Calculated properties

Compound & Space group & Case & Theory & Remark & Thermopower at 600 K for a doping level of 1e+18 cm⁻³ [μV K⁻¹] & Thermopower at 600 K for a doping level of 1e+19 cm⁻³ [μV K⁻¹] & Thermopower at 600 K for a doping level of 1e+20 cm⁻³ [μV K⁻¹] & Thermopower at 600 K for a doping level of 1e+21 cm⁻³ [μV K⁻¹] \\
\hline
Lu$_2$(CN$_2$)$_3$ & R-3c & valence-band holes & HSE06 + SOC & - & 805 & 607 & 409 & 212 \\
AgScHfS$_4$ & Imma & valence-band holes & HSE06 + SOC & - & 601 & 406 & 230 & 99 \\
YAg$_2$SbS$_4$ & P2/m & valence-band holes & HSE06 + SOC & - & 524 & 335 & 195 & 80 \\
CaAgAlF6 & P-31c & holes & r²SCAN + SOC & The holes are so heavy that they may hop rather than move in bands, which the calculation assumes & 857 & 659 & 460 & 261 \\